Calculated properties

We ran r2SCAN+rVV10 on a surface Si atom (bonded to Cl and Ge, and to 2 O of the adsorbate; 1.4 Å below the adsorbate-free surface's top heavy atom) beside reacted O2 (split into 2 × O (on Si)) on Si0.5Ge0.5(100)-(2×1) with the dangling bond of every dimer atom saturated by one Cl (θ = 0.82 nm⁻²) (remark: one random arrangement of the alloy; other products may be lower) and found that its Si–Cl bond length is 2.01 angstrom, its Si–Ge bond length is 2.44 angstrom, its smallest r(Si–O) to the adsorbed species is 1.61 angstrom and its d_max(Si–O_ads) is 1.62 angstrom.